Simulation summary

At the HSE06 level, Ba2 Cu2 O5 (Pbam) shows a theoretical E_g of 0.00 eV. At the HSE06 level, Zn2(TeO3)Cl2 (Pccn) shows a theoretical E_g of 5.05 eV. According to r²SCAN, Cu3 Sr1 (R-3m) has a theoretical E_g of 0.00 eV. According to r²SCAN, Cu2 Na2 Se3 (C2/m) has a theoretical E_g of 0.00 eV. According to HSE06, Fe3 O8 Sr2 Y1 (P4/mmm) has a theoretical E_g of 2.55 eV. According to HSE06, MnBr2·4H2O (P2_1/c) has a theoretical E_g of 4.96 eV. According to HSE06, C15H19NO2S (P-1) has a theoretical E_g of 2.54 eV. According to HSE06, K2 Pu1 Te4 Zr1 (P2/m) has a theoretical E_g of 0.00 eV. According to GW (G₀W₀@r²SCAN), KCa2(HPO4)(H2PO4)3·2H2O (P1) has a theoretical E_g of 8.98 eV. According to HSE06, P2 Te4 Ti5 (R-3m) has a theoretical E_g of 0.00 eV. At the r²SCAN level, Ba3 Mg1 N6 Re2 (P-3m1) shows a theoretical E_g of 1.48 eV. According to r²SCAN, La1 Mg1 O1 Y2 (P4/mmm) has a theoretical E_g of 0.00 eV.